First-principles data

ThPb (Pnma)
functional: DFT-r2SCAN
magnetic moment: 0.0 μB per atom

dwornikite (NiSO4·H2O)
functional: DFT-PBE
theoretical band gap: 1.7 eV

Hg2SnSe4 (I-4)
functional: r2SCAN+rVV10
density: 7.05 g/cm³
energy above competing phases: 12 meV/atom
cohesive energy: 2.57 eV/atom
measured: density 7.03 g/cm³ (thiogallate (defect chalcopyrite), directly measured density)

Ge2InRbTe6 (P1)
functional: r2SCAN+rVV10
density: 5.12 g/cm³
energy above competing phases: 1 meV/atom
cohesive energy: 3.05 eV/atom

Cs2PbSn (C2/c)
functional: r2SCAN+rVV10
density: 5.22 g/cm³
energy above competing phases: 17 meV/atom
cohesive energy: 2.44 eV/atom

Fe2P2Zr (Pnma)
functional: DFT-r2SCAN
formation energy: -0.8 eV per atom

Br4SV2 (C2/c)
functional: r2SCAN+U+rVV10
density: 3.71 g/cm³
energy above competing phases: 86 meV/atom

ClO2F (P1)
functional: derived from diffusion Monte Carlo on cohesion (with LDA's fixed nodes, against r2SCAN+rVV10)
lowering of the cohesive energy by diffusion Monte Carlo: 0.31 eV per atom